Calculated properties

Within hybrid DFT (HSE06), Ge4SiO4Se6 in No. 82 is found to have a calculated band gap of 3.33 eV.
Within HSE06+D3, AuAlSnTe4 (gold aluminum tin telluride) in No. 10 is found to have a density of 7.54 g/cm³ and an energy above competing phases of 84 meV/atom.
Within HSE06+D3, LiAgPbSiS4 in I-4 is found to have a magnetic moment of 0.00 μB per atom.
PHF4 in No. 62 was studied in BSE on r2SCAN, where its linear dichroism of the P K edge equals 1.31 Mb and its depth of the P K edge's first peak under the conduction band by the Bethe-Salpeter equation equals 6.6 eV.